Calculated properties

DFT-r2SCAN run on Ti4Cd2N in Fd-3m, (100) surface finished: vacuum work function = 3.86 eV
DFT-r2SCAN run on CeThCN in P4/mmm, (110) face finished: vacuum work function = 2.04 eV
DFT-r2SCAN run on La4Ir in I41/amd, (112) face finished: vacuum work function = 2.62 eV
DFT-r2SCAN run on Ti3Zn2N in P4132, (211) surface finished: vacuum work function = 3.58 eV
DFT-r2SCAN run on Sc6Pt5Ag in Immm, (323) face finished: vacuum work function = 3.42 eV
DFT-r2SCAN run on BaPt2SnSb in P21/m, (100) face finished: vacuum work function = 3.75 eV
DFT-r2SCAN run on GdFe2SiC in Cmcm, (110) face finished: vacuum work function = 2.81 eV
r2SCAN+rVV10 run on Zr2Sn in I4/mcm, (101) face finished: vacuum work function = 3.64 eV